Calculated properties

Formula & Space group & Case & Theory & Result \\
\hline
V$_{2}$LiNaSe$_{3}$S & #12 & +3% (001) biaxial strain & HSE06 & theoretical minimum direct band gap 0.711 eV; energy difference ΔE with respect to the unstrained lattice 13.96 meV atom⁻¹; average in-plane stress (σ$_{xx}$ + σ$_{yy}$)/2 (tensile > 0) 4.129 GPa \\
Mn2FeRh2CoAl2 & P-4m2 & - & TM & D(E) averaged from about 0.2 eV below to about 0.2 eV above E$_{F}$ 0.638 states/eV per atom; electron spin polarization in an energy window around E$_{F}$ 92.78 %; largest atomic spin magnetic moment 2.968 μB \\
titanium manganese rhodium germanide TiMnRhGe & #216 & - & r2SCAN & B$_{0}$ 223 GPa \\
NaNbWO6 & P-421m & - & PBEsol & hole conductivity effective mass (directional harmonic mean) 3.523 m₀ \\